1. single Co adatom on Mo(110) with Ge in a quarter of its top layer: transition-state theory on r²SCAN+rVV10 (remark: not checked against measurements; the added element's arrangement is assumed) rate per path of hopping in the easiest direction (25 °C) 1700 s⁻¹, rate per path of hopping in the easiest direction (100 °C) 120000 s⁻¹, rate per path of hopping in the easiest direction (250 °C) 1.6e+07 s⁻¹, rate per path of hopping in the easiest direction (400 °C) 2.3e+08 s⁻¹
2. a single Ti adatom on Ti(0001) under 3% of biaxial tension: transition-state theory on PBEsol (remark: not checked against measurements; only a scale, as the barrier is under 3 kT) rate per path of hopping in the easiest direction (25 °C) 9.2e+10 s⁻¹, rate per path of hopping in the easiest direction (100 °C) 1.6e+11 s⁻¹, rate per path of hopping in the easiest direction (250 °C) 2.9e+11 s⁻¹, rate per path of hopping in the easiest direction (400 °C) 4.1e+11 s⁻¹
3. isolated F adatom on Rh(110): transition-state theory on RPBE with PBEsol's prefactor (remark: the same calculation in r2SCAN+rVV10 missed its lab check on barriers; only a scale, as the barrier is under 3 kT) rate per path of hopping in the easiest direction (25 °C) 4.7e+11 s⁻¹, rate per path of hopping in the easiest direction (100 °C) 8.3e+11 s⁻¹, rate per path of hopping in the easiest direction (250 °C) 1.6e+12 s⁻¹, rate per path of hopping in the easiest direction (400 °C) 2.2e+12 s⁻¹